Simulation summary

gaseous Hf(OMe)4(NCMe)⁺ (doublet, cation of: (acetonitrile)tetramethoxohafnium) was studied in ωB97X-D3(BJ), where its θ_max(O–Hf–O) equals 121 °.
A Zn atom (bonded to 4 O; 2.43 Å from the defect) at interstitial H (charge +1; as a hydroxyl; nearest metals Zn at 2.4 Å, In at 2.6 Å, In at 2.7 Å, In at 2.8 Å and In at 2.8 Å) in amorphous InGaZnO4 (cooled at 3 K/ps) was studied in HSE06 on r2SCAN geometries (remark: such values missed their lab check; a learned potential made the glass), where its ⁶⁷Zn C_Q equals 28.1 MHz.